Computed values

GaIn3N2Sb2 in Pm, +1.2% uniaxial strain along [001] by HSE -> calculated bandgap 0.00 eV
FeCo6Ge in P-6m2, no. 187 by HSE -> calculated bandgap 0.00 eV
Ge2Bi2S5 in Cm by evGW0@r2SCAN -> calculated bandgap 0.90 eV
Rb2CdGeSe4 in I-4, I-4 order with 33% unlike pairs by PBEsol0 -> calculated bandgap 2.15 eV
Ga2TaSbO8 in Cmmm, at 3 GPa by r²SCAN -> calculated bandgap 2.31 eV
CsCN5O2 in Cc, no. 9 by HSE -> calculated bandgap 4.47 eV
Ag3NO4 in P-43m by HSE (remark: doubtful) -> calculated bandgap 1.07 eV
MgSe in P63/mmc, no. 194 by rev-vdW-DF2 -> calculated bandgap 1.92 eV [observed: MgSe (zinc blende, F-43m): band gap = 4.05 eV (300 K)]
FePd2Se2 in Ibam, no. 72, -1.6% uniaxial strain parallel to [010] by PBEsol+DMFT -> calculated bandgap 0.00 eV
CuAgHgSnTe4 in I-4, no. 82, under biaxial strain of +1.5% in the (001) plane by r²SCAN -> calculated bandgap 0.00 eV
Ru3MoN2 in P3m1, on the lattice of Ta3MoN2 by MS1 -> calculated bandgap 0.00 eV
CaLaIr4As4 in P4/mmm, +1.5% biaxial strain in the (001) plane by EV93 -> calculated bandgap 0.00 eV